Simulation summary

Q: What does r2SCAN give for Pb2Pt5Hf in I4/mmm, No. 139 (remark: doubtful: the cell and its end members may not have kept one structure)?
A: The ΔH_mix relative to Hf3Pb (Pm-3m) and Pt3Pb (Pm-3m) is -191.1 meV/atom.